Calculations on the etch step (*N)3SiF + CF4(g) → (*N)2SiF2 + *N(CF3) (CF4 breaking the Si-N back bond) on amorphous Si3N4 surface bearing 4.3 fluorine atoms and 4.3 NH groups per square nanometer (Si site with initial bond lengths Si-F 1.58 Å and Si-N 1.73, 1.77, 1.80 Å, breaking the 1.73 Å bond, 1.16 nm² cell) with HSE06-D3(BJ)//r2SCAN+rVV10 (remark: its edge-sharing tetrahedra may be unusually reactive; one patch of a glass that a learned potential made; one site of one small amorphous model; the surface is metastable, as it has a lower form) yield a calculated gap between the highest occupied and lowest unoccupied levels of the thin slab with adsorbed products, including surface states of 4.86 eV.
Calculations on the etch step (*Si)(*SiF)2SiF + F2(g) → (*SiF)2SiF2 + *SiF (F2 breaking the Si-Si back bond) on slab of Si(110) whose top-layer atoms are each capped with one F (simulation cell of 1.25 nm²) with HSE06-D3(BJ)//r2SCAN+rVV10 (remark: its k-points omit Γ, so the gap may be too wide) yield a calculated E_gap (thin slab, incl. surface states, before reaction) of 2.43 eV, a slab HOMO energy vs. vacuum before the reaction step of -7.38 eV, a pre-reaction lowest unoccupied energy level of the slab with respect to vacuum of -4.95 eV, a calculated thin-slab band gap including surface states after the reaction step and removal of any gaseous product of 2.47 eV, a highest occupied energy level of the slab relative to vacuum after the reaction step and removal of any gaseous product of -7.46 eV and an E_LUMO − E_vac of the slab (after the step, any gaseous product desorbed) of -5.00 eV.
Calculations on the reaction O-Al(iBu)2* → O-AlH(iBu)* + Me2C=CH2 (β-hydride elimination; following O-H* + Al(iBu)3 → O-Al(iBu)2* + isobutane; the grafted Al is bonded to one O and one OH of the surface) on (101)-oriented alpha-cristobalite SiO2 with a silanol number of 4.9 OH/nm2 (all single silanols) (in-plane supercell area of 1.63 nm²) with HSE06-D3(BJ)//r2SCAN+rVV10 yield a calculated energy gap of the unreacted thin slab including surface states of 5.10 eV, a slab HOMO energy vs. vacuum before reaction of -6.52 eV, a lowest unoccupied energy level of the starting slab with respect to vacuum of -1.42 eV, a calculated band gap of the thin slab at the transition state (surface states included) of 4.90 eV, a calculated band gap of the thin slab after the reaction step (surface states included, any gas-phase product removed) of 6.08 eV and a highest occupied level of the slab relative to the vacuum level after the reaction and removal of any gaseous product of -7.46 eV.